Simulation summary

gas-phase oxidative addition of H$_2$ to Ru(CO)$_4$ to form RuH$_2$(CO)$_4$; PBE0-D3(BJ)//ωB97X-D3(BJ) (remark: the same calculation in ωB97M-V missed its lab check on transition metals' reaction enthalpies); 298 K reaction enthalpy: -107.0 kJ mol⁻¹
gas-phase reaction MoOBr4 + SiH4 → Mo(O)HBr3 + SiH3Br; PBE0-D3(BJ) (remark: not checked against measurements); ΔH_298K for the reaction: -31.4 kJ mol⁻¹; ΔS$_{rxn}$ at 298 K and 1 bar: 31 J/(mol K)
gas-phase reaction Mo(MeCp)(CO)2(NO) + NH3 → Mo(NH2)(CO)2(NO) + MeCpH; PBE0-D3(BJ) (remark: not checked against measurements); ΔH_298K for the reaction: 202.5 kJ mol⁻¹; ΔS$_{rxn}$ at 298 K and 1 bar: 53 J/(mol K)
gas-phase oxidative addition RhCp(CO) + SiH4 → RhH(SiH3)Cp(CO); ωB97M-V//ωB97X-D3(BJ) (remark: this method missed its lab check on transition metals' reaction enthalpies); 298 K reaction enthalpy: -201.2 kJ mol⁻¹; Gibbs free energy of the products relative to the reactants at 100 °C and 1 bar: -145.2 kJ mol⁻¹; Gibbs free energy of the products relative to the reactants at 200 °C and 1 bar: -130.0 kJ mol⁻¹; Gibbs free energy of the products relative to the reactants at 300 °C and 1 bar: -114.9 kJ mol⁻¹; Gibbs free energy of the products relative to the reactants at 400 °C and 1 bar: -100.0 kJ mol⁻¹
gas-phase reaction InMe2(NHtBu) → InMe2(NH2) + Me2C=CH2; ωB97M-V//PBE0-D3(BJ) (remark: not checked against measurements); ΔH_298K for the reaction: 61.7 kJ mol⁻¹; Δ$_r$G (298 K, 1 bar): 5 kJ mol⁻¹; Δ$_r$G (500 K, 1 bar): -35 kJ mol⁻¹; Δ$_r$G (700 K, 1 bar): -75 kJ mol⁻¹
reaction of WCl$_6$ with HCOOH to form W(HCOO)Cl$_5$ and HCl in the gas phase; PW6B95-D3(BJ)//ωB97X-D3(BJ) (remark: the same calculation in ωB97M-V missed its lab check on transition metals' reaction enthalpies); 298 K reaction enthalpy: 13.7 kJ mol⁻¹
the gas-phase ligand exchange WCl5 + AlI3 → WCl4I + AlClI2; CCSD(T)//ωB97X-D3(BJ) (remark: not checked against measurements; strong spin-orbit coupling is left out); 298 K reaction enthalpy: -19.5 kJ mol⁻¹
the gas-phase ligand exchange MoBr4 + Si2H6 → MoHBr3 + SiH3SiH2Br; ωB97M-V//ωB97X-D3(BJ) (remark: not checked against measurements); 298 K reaction enthalpy: 24.9 kJ mol⁻¹; Gibbs free energy of the products relative to the reactants at 100 °C and 1 bar: 11.8 kJ mol⁻¹; Gibbs free energy of the products relative to the reactants at 200 °C and 1 bar: 7.7 kJ mol⁻¹; Gibbs free energy of the products relative to the reactants at 300 °C and 1 bar: 3.6 kJ mol⁻¹; Gibbs free energy of the products relative to the reactants at 400 °C and 1 bar: -0.7 kJ mol⁻¹
gas-phase reaction ZnMe(tBu) → ZnHMe + Me2C=CH2; ωB97M(2)//PBE0-D3(BJ) (remark: not checked against measurements); ΔH_298K for the reaction: 73.5 kJ mol⁻¹
gas-phase reaction MoOCl3 + SiH4 → Mo(O)HCl2 + SiH3Cl; ωB97M(2)//PBE0-D3(BJ) (remark: not checked against measurements); ΔH_298K for the reaction: 9.0 kJ mol⁻¹
gas-phase reaction SiI3CH3 → CH3 + SiI3; PBE0-D3(BJ) (remark: not checked against measurements); ΔH_298K of reaction: 340.1 kJ mol⁻¹; ΔS$_{rxn}$ (298 K, 1 bar): 166 J/(mol K)
the gas-phase ligand exchange Mo(N(CH3)2)4 + Al(CH3)2Cl → Mo(N(CH3)2)3Cl + Al(N(CH3)2)(CH3)2; PW6B95-D3(BJ)//ωB97X-D3(BJ) (remark: not checked against measurements); 298 K reaction enthalpy: 6.1 kJ mol⁻¹